r²SCAN+rVV10 run on monoclinic UNi3O6 in C2/m, No. 12 finished: calculated density = 7.60 g/cm^3, E_compound − E_competing phases = 48 meV atom⁻¹, cohesive energy per atom = 5.78 eV/atom
rev-vdW-DF2 run on triclinic (CH5N)(S6)2 in P1, No. 1 finished: calculated density = 2.01 g/cm^3, E_compound − E_competing phases = 88 meV atom⁻¹